Simulation summary

1. TlHfO(AsO4) in P21/c, #14: r2SCAN bulk modulus 66 GPa
2. (0001)-oriented Ni14In7WTe14 surface in P63/m, #176, spin polarization neglected: r2SCAN+rVV10 surface energy γ 0.67 J/m^2
3. Sr3Ga2O6 in I4/mmm: r2SCAN+rVV10 bulk modulus 130 GPa
4. V4W5S in Cmcm, #63: PBEsol ⟨γ⟩_Wulff 2.52 J/m^2, area fraction of the dominant facet family in the Wulff shape 43 %, flatness of the minimum-surface-energy crystal shape 1.73, elongation of the Wulff shape 1.03, sphericity of the equilibrium crystal shape 0.86, formation energy E_f of 5 nm NPs 0.028 eV per atom
5. cubic ZrW2O8 in P213, #198: r2SCAN+rVV10 formation enthalpy -2.65 eV per atom
6. GeSiS3 in P-1: r2SCAN+rVV10 volumetric mass density 2.76 g/cm^3, decomposition energy ΔE_d (compound minus competing phases) 33 meV atom⁻¹, E_coh 4.15 eV per atom
7. Sr3Sn2O7 in Cmcm: r2SCAN volumetric mass density 5.97 g/cm^3, decomposition energy ΔE_d (compound minus competing phases) 1 meV atom⁻¹, E_coh 5.22 eV per atom
8. PtZn3 in P63/mmc, #194: r2SCAN shear modulus G 39 GPa, Young modulus 107 GPa
9. (100)-oriented CdGa4O7 surface in C2/c, #15: r2SCAN surface energy γ 1.15 J/m^2
10. IrIn31Sb32 in Cm: r2SCAN+rVV10 volumetric mass density 5.77 g/cm^3, E_coh 2.97 eV per atom, electronic density of states at the Fermi level N(E_F) 0.081 per eV per atom
11. CsGa3F8 in P4/nmm, #129: HSE06 calculated smallest direct gap 4.97 eV, calculated band gap with SOC 4.75 eV
12. Rh3GaAs2 in Pnma, #62: r2SCAN+rVV10 magnetization M 0.00 μ_B/atom
13. Tl2W2O7 in P21/c: r2SCAN bulk modulus 58 GPa
14. Cs2Li2BeAl2As4 in Ibam: r2SCAN+rVV10 shear modulus G 25 GPa, Young modulus 60 GPa
15. Sr29La2O32 in Cmmm, #65: r2SCAN decomposition energy ΔE_d (compound minus competing phases) 19 meV atom⁻¹
16. RuPd in P4/nmm: r2SCAN formation enthalpy 0.08 eV per atom
17. Rb2Co3Ga13 in Amm2, #38: r2SCAN+rVV10 shear modulus G 34 GPa, Young modulus 86 GPa
18. CaAlGeN3 in P21, #4: r2SCAN bulk modulus 165 GPa
19. KMg3SbTe2 in P63/mmc, #194: HSE06 calculated bandgap 1.88 eV
20. CsRbMg2P2 in P4/nmm: HSE06 calculated smallest direct gap 2.14 eV, calculated band gap with SOC 2.11 eV
21. BaCoGeO in P4/nmm, #129, compare: mixture: PBEsol V_0 (PBEsol) 17.09 A^3/atom, PBEsol formation energy -1.376 eV per atom, maximum local magnetic moment (PBEsol) 0.00 μ_B
22. KTi3Sb4Te in P6/mmm, #191: r2SCAN+rVV10 magnetization M 0.00 μ_B/atom
23. KHf3TaSb2S12 in P2, #3: r2SCAN magnetization M 0.00 μ_B/atom
24. (010)-oriented La2NiCu2 surface in Cmcm, #63: RPBE DFT (RPBE) adsorption energy for N* -1.01 eV
25. Sr5In3 in I4/mcm, #140: r2SCAN (remark: the magnetic order is undecided) magnetization M 0.04 μ_B/atom
26. ZnSc3GaAl2O10 in P21/c, #14: r2SCAN mean atomic volume 10.7 A^3/atom
27. (001)-oriented BaRu2P2 surface in I4/mmm, #139, a different cut: r2SCAN surface energy γ 1.04 J/m^2
28. BeCN2 in P-1, #2, neutral missing Be atom: r2SCAN vacancy-induced change in total magnetic moment 0.00 μ_B
29. ScGa7N8 in Cm, #8: r2SCAN mean atomic volume 11.7 A^3/atom
30. leiteite (ZnAs2O4): r2SCAN+rVV10 formation enthalpy -1.44 eV per atom
31. PbCdI4 in I41/a, #88: r2SCAN+rVV10 magnetization M 0.00 μ_B/atom
32. (10-14)-oriented MoN2 surface in P63/mmc, #194: r2SCAN+rVV10 surface energy γ 2.80 J/m^2